With PBEsol + Boltzmann transport with a constant relaxation time, we obtain for T2-V5SiB2 (r2SCAN-relaxed structure) (remark: the same calculation in r2SCAN missed its lab check on Hall coefficients for a constant mean free path) an ordinary Hall effect (OHE) coefficient in a weak a-axis magnetic field at 295 K (negative for electrons) of 3.88 ×10⁻¹⁰ m³/C, an initial slope dρ_H/dB of the ordinary Hall resistivity at 295 K for B ∥ c (negative if electron-like) of 6.84 ×10⁻¹⁰ m³/C and a low-field ordinary Hall constant at 295 K, averaged over field directions (positive if hole-like) of 4.87 ×10⁻¹⁰ m³/C.
With PBEsol + Boltzmann transport with a constant relaxation time, we obtain for Ba (space group Im-3m) (r2SCAN structure) (remark: the same calculation in r2SCAN missed its lab check on Hall coefficients for a constant mean free path; the structure isn't fully relaxed) an ordinary R_H (295 K, B → 0) of 10.8 ×10⁻¹⁰ m³/C.
Calculations on cubic LuRu (space group Pm-3m, cubic) (r2SCAN-relaxed structure) with r2SCAN + Boltzmann transport with a constant relaxation time (remark: this method missed its lab check on Hall coefficients for a constant mean free path) yield an ordinary R_H (295 K, B → 0) of 0.462 ×10⁻¹⁰ m³/C.
With RPBE + Boltzmann transport with electron-phonon scattering, we obtain for L21 Ni2ZrSn (remark: the same calculation in r2SCAN missed its lab check on Hall coefficients for a constant mean free path) an ordinary R_H (295 K, B → 0) of 3.38 ×10⁻¹⁰ m³/C and a phonon-limited μ_H(295 K) of 5.9 cm²/Vs.
With r2SCAN with spin–orbit coupling + Boltzmann transport with a constant relaxation time, we obtain for tetragonal LaIrGe (space group I41md, tetragonal) (r2SCAN-relaxed structure) (remark: the same calculation in r2SCAN missed its lab check on Hall coefficients for a constant mean free path) an ordinary Hall effect (OHE) coefficient in a weak a-axis magnetic field at 295 K (negative for electrons) of 5.56 ×10⁻¹⁰ m³/C, an initial slope dρ_H/dB of the ordinary Hall resistivity at 295 K for B ∥ c (negative if electron-like) of -1.23 ×10⁻¹⁰ m³/C and a low-field ordinary Hall constant at 295 K, averaged over field directions (positive if hole-like) of 3.30 ×10⁻¹⁰ m³/C.
Calculations on hexagonal Mg2Ga (space group P-62c, hexagonal) (r2SCAN-relaxed structure) with PBEsol + Boltzmann transport with a constant relaxation time (remark: the same calculation in r2SCAN missed its lab check on Hall coefficients for a constant mean free path) yield an ordinary Hall effect (OHE) coefficient in a weak a-axis magnetic field at 295 K (negative for electrons) of 1.43 ×10⁻¹⁰ m³/C, an initial slope dρ_H/dB of the ordinary Hall resistivity at 295 K for B ∥ c (negative if electron-like) of 1.74 ×10⁻¹⁰ m³/C and a low-field ordinary Hall constant at 295 K, averaged over field directions (positive if hole-like) of 1.54 ×10⁻¹⁰ m³/C.
Calculations on B19 AuCd (space group Pmma) (r2SCAN structure, axes b < a < c) with LAK + Boltzmann transport with a constant relaxation time (remark: the same calculation in r2SCAN missed its lab check on Hall coefficients for a constant mean free path; the mean Hall coefficient's sign depends on the scattering that is assumed) yield an ordinary Hall effect (OHE) coefficient in a weak a-axis magnetic field at 295 K (negative for electrons) of -0.005 ×10⁻¹⁰ m³/C, a weak-field ordinary Hall coefficient at 295 K with the magnetic field along the b axis of -0.588 ×10⁻¹⁰ m³/C, an initial slope dρ_H/dB of the ordinary Hall resistivity at 295 K for B ∥ c (negative if electron-like) of -0.031 ×10⁻¹⁰ m³/C and a low-field ordinary Hall constant at 295 K, averaged over field directions (positive if hole-like) of -0.208 ×10⁻¹⁰ m³/C.
Calculations on tetragonal LaCu2Ge2 (space group I4/mmm, tetragonal) (r2SCAN-relaxed structure) with r2SCAN + Boltzmann transport with a constant mean free path (remark: this method missed its lab check) yield an ordinary Hall effect (OHE) coefficient in a weak a-axis magnetic field at 295 K (negative for electrons) of 4.63 ×10⁻¹⁰ m³/C, an initial slope dρ_H/dB of the ordinary Hall resistivity at 295 K for B ∥ c (negative if electron-like) of 1.32 ×10⁻¹⁰ m³/C and a low-field ordinary Hall constant at 295 K, averaged over field directions (positive if hole-like) of 3.53 ×10⁻¹⁰ m³/C.